Calculated properties

MgNi2IrO6 (space group R3), Sn substituting for Ni (site 1 of 2), 1 in 8; r²SCAN (remark: doubtful); lattice constant a: 5.075 Å; lattice constant c: 13.70 Å; mean distance from the doped site to its 6 nearest neighbours: 2.064 Å; change in volume per atom: 2.613 %
Cr8Ru5 (space group R-3m); r²SCAN; lattice constant a: 4.622 Å; lattice constant c: 26.16 Å; density: 9.486 g/cm³; mean distance to the nearest neighbour: 2.424 Å; shortest distance between two atoms: 2.276 Å